| crystal | case | method | remark | result |
|---|---|---|---|---|
| amorphous Na2Si2O5 | reaction Na-O + H2O → Na-OH + H-O of one molecule with one Na-O bond, at one 2.2 Å bond picked for a low transition state and for a low product, with the attacked Na bonded to 3 O, and the leaving O to 1 Si and 2 Na at angles of 87° and 145° to the bond | PBE0-D3(BJ) on r²SCAN+rVV10 geometries | a learned potential made the glass; the product is barely a minimum | calculated gamma-point energy gap of the simulation cell at the TS geometry 6.14 eV; calculated supercell band gap at Γ in the product state 6.08 eV |
| a-Zn2SiO4 | reaction Zn-O + H2O → Zn-OH + H-O of one molecule with one Zn-O bond, at one 1.9 Å bond picked as typical, with the attacked Zn bonded to 4 O, and the leaving O to 1 Si and 2 Zn at angles of 113° and 119° to the bond | PBE0-D3(BJ) on r²SCAN+rVV10 geometries | a learned potential made the glass; the attacked bond doesn't fully break | calculated supercell band gap at Γ in the product state 4.48 eV |
| a-SiC:H (42 at.% H, Si40C44H60) | reaction Si-C + H2 → Si-H + H-C of one molecule with one Si-C bond, at one 1.89 Å bond picked as typical, with the attacked Si bonded to 4 C, and the leaving C to 2 H and 2 Si at angles of 105°, 107° and 115° to the bond | r²SCAN+rVV10 | the glass is a bond-switching model | calculated zone-centre energy gap of the cell prior to the molecule's arrival 2.92 eV; calculated Γ-point band gap of the supercell in the pre-reaction complex 2.92 eV; calculated supercell band gap at Γ in the product state 2.91 eV |
| a-Zr2Al2O7 | reaction Al-O + NH3 → Al-NH2 + H-O of one molecule with one Al-O bond, at one 1.96 Å bond picked as typical, with the attacked Al bonded to 5 O, and the leaving O to 1 Al and 2 Zr at angles of 102° and 139° to the bond | PBE0-D3(BJ) on r²SCAN+rVV10 geometries | a learned potential made the glass; the attacked bond doesn't fully break | calculated gamma-point energy gap of the simulation cell at the TS geometry 5.38 eV; calculated supercell band gap at Γ in the product state 5.14 eV |
| amorphous SiO2 with one OH group to six Si (modelled as Si36O75H6) | reaction Si-OH + H2O → Si-OH + H2O of one molecule with one Si-OH bond, at one 1.62 Å bond picked for a low product, with the attacked Si bonded to 4 O, and the leaving O to 1 H and 1 Si at an angle of 116° to the bond | PBE0-D3(BJ) on r²SCAN+rVV10 geometries | the glass is a bond-switching model | calculated zone-centre energy gap of the cell prior to the molecule's arrival 8.18 eV; calculated Γ-point band gap of the supercell in the pre-reaction complex 7.92 eV; calculated supercell band gap at Γ in the product state 8.28 eV |
| hydrogenated amorphous silicon carbonitride (a-SiCN:H, 39 at.% H, Si36N22C28H54 cell) | reaction Si-H + HCl → Si-Cl + H2 of one molecule with one Si-H bond, at one 1.5 Å bond picked for a low product, with the attacked Si bonded to 1 H, 1 N and 2 C, and the leaving H to 1 Si | PBE0-D3(BJ) on r²SCAN+rVV10 geometries | the glass is a bond-switching model | calculated zone-centre energy gap of the cell prior to the molecule's arrival 5.49 eV; calculated Γ-point band gap of the supercell in the pre-reaction complex 5.53 eV; calculated gamma-point energy gap of the simulation cell at the TS geometry 4.62 eV; calculated supercell band gap at Γ in the product state 5.56 eV |
| a-LaAlO3 | reaction La-O + HF → La-F + H-O of one molecule with one La-O bond, at one 2.79 Å bond picked for a low transition state, with the attacked La bonded to 6 O, and the leaving O to 4 La at angles of 87°, 127° and 130° to the bond | PBE0-D3(BJ) on r²SCAN+rVV10 geometries | a learned potential made the glass | calculated zone-centre energy gap of the cell prior to the molecule's arrival 6.04 eV |
| a-AlN | reaction Al-N + NH3 → Al-NH2 + H-N of one molecule with one Al-N bond, at one 1.84 Å bond picked as typical, with the attacked Al bonded to 4 N, and the leaving N to 4 Al at angles of 85°, 126° and 129° to the bond | PBE0-D3(BJ) on r²SCAN+rVV10 geometries | a learned potential made the glass; the attacked bond doesn't fully break | calculated gamma-point energy gap of the simulation cell at the TS geometry 4.58 eV; calculated supercell band gap at Γ in the product state 4.59 eV |
| Si27C18O45H54 supercell representing low-k OSG (SiCOH) with 2 terminal methyls per 3 Si | reaction Si-CH3 + HF → Si-F + CH4 of one molecule with one Si-CH3 bond, at one 1.83 Å bond picked as typical, with the attacked Si bonded to 3 O and 1 C, and the leaving C to 3 H and 1 Si at angles of 108°, 111° and 113° to the bond | PBE0-D3(BJ) on r²SCAN+rVV10 geometries | the glass is a bond-switching model | calculated zone-centre energy gap of the cell prior to the molecule's arrival 7.97 eV; calculated Γ-point band gap of the supercell in the pre-reaction complex 8.03 eV; calculated gamma-point energy gap of the simulation cell at the TS geometry 7.91 eV; calculated supercell band gap at Γ in the product state 7.95 eV |
| a-Si2N2O | reaction Si-O + NH3 → Si-NH2 + H-O of one molecule with one Si-O bond, at one 1.61 Å bond picked as typical, with the attacked Si bonded to 3 O and 1 N, and the leaving O to 2 Si at an angle of 122° to the bond | r²SCAN+rVV10 | a learned potential made the glass | calculated zone-centre energy gap of the cell prior to the molecule's arrival 4.11 eV; calculated Γ-point band gap of the supercell in the pre-reaction complex 4.25 eV |
| phosphosilicate glass with one P to eight Si (modelled as Si32P4O74) | reaction Si-O + HF → Si-F + H-O of one molecule with one Si-O bond, at one 1.61 Å bond picked as typical, with the attacked Si bonded to 4 O, and the leaving O to 2 Si at an angle of 162° to the bond | PBE0-D3(BJ) on r²SCAN+rVV10 geometries | the glass is a bond-switching model; a higher saddle may lie on the way | calculated gamma-point energy gap of the simulation cell at the TS geometry 7.78 eV |
| a-SiO_x with x = 1.5 (simulation cell: Si44O66) | reaction Si-Si + NH3 → Si-NH2 + H-Si of one molecule with one Si-Si bond, at one 2.42 Å bond picked for a low transition state, with the attacked Si bonded to 2 O and 2 Si, and the leaving Si to 2 O and 2 Si at angles of 102°, 111° and 117° to the bond | PBE0-D3(BJ) on r²SCAN+rVV10 geometries | the glass is a bond-switching model | calculated zone-centre energy gap of the cell prior to the molecule's arrival 4.65 eV; calculated Γ-point band gap of the supercell in the pre-reaction complex 4.00 eV; calculated gamma-point energy gap of the simulation cell at the TS geometry 3.34 eV; calculated supercell band gap at Γ in the product state 4.90 eV |